Calculated properties

Crystal & Symmetry & Case & Theory & Remark & Energy of substitution [eV] \\
\hline
Au2Pd3Cr & P2/m & Ti_Cr center, 1 in 4 & SevenNet-l3i5 (machine-learned potential) & - & -2.19 \\
In2Ga2S3Te & Pm & Hg substituting for In (6-fold site), 1 in 8 & r²SCAN & - & 0.99 \\
Sn5Ge3Si4 & Pm & Bi_Sn center (site 5 of 5), 1 in 10 & HSE & - & 0.84 \\
InPd6Fe & P4/mmm & Tl_In center, 1 in 4 & r²SCAN & - & 1.02 \\
mitrofanovite Pt3Te4 & - & I_Te center (site 2 of 2), 1 in 16 & r²SCAN & doubtful: it includes the strain energy of another functional's geometry & 0.57 \\
SnPtMg & P-62m & Ni_Pt center (next to 3 Mg and 6 Sn), 1 in 9 & HSE & - & 0.96 \\
Cu4Y3Si4 & C2/m & Li_Cu center, 1 in 12 & PET-OMat-S (machine-learned potential) & - & 0.10 \\
orthorhombic CuGeO3 & Pmma & Ni substituting for Cu, 1 in 6 & r²SCAN & not the ground state; doubtful: it includes the strain energy of another functional's geometry & -0.53 \\